DFT results

Crystal & Symmetry & System & Functional & Remark & Result \\
\hline
Ca6Cu23 & Fm-3m & - & r2SCAN meta-GGA & - & bulk modulus K 82 GPa \\
HgTiTeO6 & No. 146 & - & HSE06 hybrid DFT & - & calculated smallest direct band-gap energy E_g,dir 3.11 eV \\
BiSb2I9Br6Cl18 & No. 2 & - & HSE06 hybrid DFT & - & calculated band gap E_g 0.1 eV \\
Mg24Zn4CrV3O32 & No. 12 & - & r²SCAN+U & - & net magnetic moment μ 0.0 Bohr magnetons per atom \\
TlCu2O4 & I41/a & (211) surface & r²SCAN+U+rVV10 & - & ionisation energy 6.2 eV \\
ReTcC & No. 186 & single oxygen impurity atom & r2SCAN meta-GGA & - & E_sol(O_C) -1.26 eV; C-site substitutional solution enthalpy of O at solute saturation 1.25 eV; ΔV per O-for-C substitution 0.4 Å³ \\
CoNi4Be2Bi & No. 129 & - & r2SCAN meta-GGA & - & largest atom-resolved magnetic moment 1.77 μB; saturation magnetisation μ_0M_s 0.00 T; absolute DOS spin polarization at E_F 0.00 %; E(lowest non-FM order) − E(FM) -14 meV per magnetic atom \\
LuCo2Si2 & I4/mmm & - & r²SCAN, from the Fermi surface & - & average plasma frequency 4.18 eV \\
TaMnSb (331) & No. 216 & - & r2SCAN meta-GGA & - & surface energy γ 1.7 J m⁻² \\
LiCu3S2 & No. 224 & - & r2SCAN meta-GGA & - & net magnetic moment μ 0.0 Bohr magnetons per atom \\
CaTe2O5 & Pbcn & - & r2SCAN meta-GGA & - & bulk modulus K 45 GPa \\
La4Ir2Se & R-3m & - & optB86b-vdW & - & atomic volume 30 Å³ per atom \\
MgAgAs-type DyPdSb & - & - & r2SCAN meta-GGA & 4f moments left out & net magnetic moment μ 0.0 Bohr magnetons per atom \\
Ba3GeO & No. 137 & - & r²SCAN+rVV10 & - & equilibrium crystal shape (ECS) elongation 1.02; flatness of the Wulff construction 1; area fraction of the dominant facet family in the Wulff shape 64 %; mean specific surface energy of the Wulff polyhedron 0.60 J m⁻²; energy of formation for a particle 5 nanometres in size -1.407 eV atom⁻¹; sphericity of the equilibrium crystal shape 0.91 \\
GaO & Imm2 & - & HSE06 hybrid DFT & - & calculated smallest direct band-gap energy E_g,dir 2.84 eV; calculated fundamental gap including spin–orbit effects 2.82 eV \\
Pb2As2O7 & C2/m & (010) surface & r2SCAN meta-GGA & - & surface energy γ 0.2 J m⁻² \\
ScVO4 & C2/m & - & r²SCAN+rVV10 & - & formation energy from the elements -3.1 eV atom⁻¹ \\
AlTe (aluminum monotelluride) & No. 194 & - & r2SCAN meta-GGA & - & shear modulus of elasticity 12 GPa; Young modulus 29 GPa \\
Cs2NaGdHF5 & I4mm & - & HSE06 hybrid DFT & - & calculated band gap E_g 5.7 eV \\
Bi4MgO8 & No. 2 & - & r2SCAN meta-GGA & - & net magnetic moment μ 0.0 Bohr magnetons per atom \\
LiBa4Lu3H6O6 & No. 229 & - & r2SCAN meta-GGA & - & formation energy from the elements -2.1 eV atom⁻¹ \\
Mn2Si4O11 & P-1 & - & r²SCAN+U+rVV10 & - & atomic volume 14 Å³ per atom \\
ZnAl2TiN4 & No. 7 & - & r2SCAN meta-GGA & - & atomic volume 11 Å³ per atom \\
Cs2AgNdCl6 & No. 225 & - & HSE06 hybrid DFT & 4f levels left out & calculated smallest direct band-gap energy E_g,dir 5.30 eV \\